DFT results

Within rev-vdW-DF2//r²SCAN+rVV10, pyrrole adsorbed on bare Ge(100), with buckled dimers (p(2×2)) (coverage 0.78 per nm², intact) (remark: the same calculation in r2SCAN+rVV10 missed its lab check) is found to have an adsorption energy (negative if bound) of -0.85 eV.
SiH2Cl2 adsorption on OH- and H-covered Si(100)-2×1, one OH and one H per dimer, all OH on the same side of the row (molecular adsorbate, areal density 0.85 nm⁻²) was studied in r²SCAN+rVV10 (remark: not checked against measurements), where its adsorption energy (negative if bound) equals -0.46 eV.
Within optB88-vdW//rev-vdW-DF2, Al(C2H5)2F adsorbed on the Al-terminated Al3Ti(110) surface (remark: the same calculation in rev-vdW-DF2 missed its lab check; some starts fell apart, so it may be short-lived) is found to have an adsorption energy (negative if bound) of -1.43 eV and a formation energy (against Al(s), CH4(g), HF(g) and H2(g)) of -0.16 eV.
hydroxylated α-Al2O3(0001) (15.3 bridging OH per nm²) with adsorbed H2Se (molecular adsorbate, areal density 0.73 nm⁻²) was studied in ωB97M-V//r²SCAN+rVV10 (remark: not checked against measurements), where its adsorption energy (negative if bound) equals -0.35 eV.